harmonic transition-state theory on rev-vdW-DF2 gives the reaction Ru(CH2CHCHCH2)(CO)3* → Ru(CH2CHCHCH)(CO)3* + H* on Ru(0001) (remark: this method missed its lab check on barriers) a log10 of the forward rate constant in s⁻¹ at 200 °C of 11.2, a log10 of the forward rate constant in s⁻¹ at 300 °C of 11.6, a log10 of the forward rate constant in s⁻¹ at 400 °C of 11.8, a log10 kb (s⁻¹ per site, unit coverages) at 300 °C of 7.7 and a log10 of the reaction probability per incident gas molecule at 300 °C of 0.0.
harmonic transition-state theory on optB88-vdW//rev-vdW-DF2 gives the elementary step Mo(CH2CHCH2)3* + * → Mo(CH2CHCH2)2* + CH2CHCH2* on Mo(110) (remark: the same calculation in rev-vdW-DF2 missed its lab check on barriers) a log10 of the forward rate constant in s⁻¹ at 200 °C of 12.2, a log10 of the forward rate constant in s⁻¹ at 300 °C of 12.3, a log10 of the forward rate constant in s⁻¹ at 400 °C of 12.3 and a log10 kb (s⁻¹ per site, unit coverages) at 300 °C of 2.8.